{"compound": "trigonal Ge5Si", "space_group": "P3m1", "system": "P = 0.5 GPa", "method": "Tersoff (force field)", "min. optical phonon freq. at Γ (imag. as negative) [1/cm]": 93.97}
{"compound": "fluorite-type Al2Cu", "space_group": "Fm-3m", "system": "at 10 GPa", "method": "PET-OMat-S (machine-learned potential)", "min. optical phonon freq. at Γ (imag. as negative) [1/cm]": 299.4}
{"compound": "tetragonal CdHgTe2", "space_group": "P-4m2", "method": "r2SCAN", "min. optical phonon freq. at Γ (imag. as negative) [1/cm]": 23.05}
{"compound": "monoclinic SnSi5Ge6", "space_group": "C2", "system": "+2% equibiaxial strain in (010), other strain components zero", "method": "PBEsol", "min. optical phonon freq. at Γ (imag. as negative) [1/cm]": 74.91}
{"compound": "InS", "space_group": "R3m", "system": "on the lattice of InSe", "method": "PBE+D3(BJ)", "min. optical phonon freq. at Γ (imag. as negative) [1/cm]": 43.56}
{"compound": "TaCoAl4", "space_group": "R-3m", "method": "PET-OMat-S (machine-learned potential)", "min. optical phonon freq. at Γ (imag. as negative) [1/cm]": 135.0}
{"compound": "tetragonal LiPt6Pd", "space_group": "P4/mmm", "method": "PET-OMat-S (machine-learned potential)", "min. optical phonon freq. at Γ (imag. as negative) [1/cm]": 69.11}
{"compound": "4H-germanium", "system": "+2.25% (0001) biaxial strain", "method": "CHGNet 0.3.0 (machine-learned potential)", "min. optical phonon freq. at Γ (imag. as negative) [1/cm]": 11.80}
{"compound": "Ga4TeSe2S", "space_group": "P3m1", "method": "SevenNet-0+D3(BJ) (machine-learned potential)", "min. optical phonon freq. at Γ (imag. as negative) [1/cm]": 17.97}
{"compound": "orthorhombic RuNi2Si6", "space_group": "Immm", "method": "PET-OMat-S (machine-learned potential)", "min. optical phonon freq. at Γ (imag. as negative) [1/cm]": 109.5}
{"compound": "RuCoTiSi6", "space_group": "I4mm", "method": "PET-OMat-S (machine-learned potential)", "min. optical phonon freq. at Γ (imag. as negative) [1/cm]": 133.2}
{"compound": "orthorhombic Ni3Au2Cd3", "space_group": "Pmmm", "system": "+1.6% (001) biaxial strain", "method": "PBE", "min. optical phonon freq. at Γ (imag. as negative) [1/cm]": 55.06}
{"compound": "ZrSnS4", "system": "sheet, +1% uniaxial strain in its plane, at right angles to a shortest lattice vector", "method": "PBE", "min. optical phonon freq. at Γ (imag. as negative) [1/cm]": 27.93}
{"compound": "orthorhombic HfZr2NbS8", "space_group": "Pmm2", "method": "SevenNet-l3i5 (machine-learned potential)", "min. optical phonon freq. at Γ (imag. as negative) [1/cm]": -44.01}
{"compound": "silicon-II", "method": "PBE+D3", "min. optical phonon freq. at Γ (imag. as negative) [1/cm]": 131.4}
{"compound": "cubic Zn4TeSe3", "space_group": "P-43m", "method": "PBE", "min. optical phonon freq. at Γ (imag. as negative) [1/cm]": 67.94, "refractive index difference ne − no": 0.000}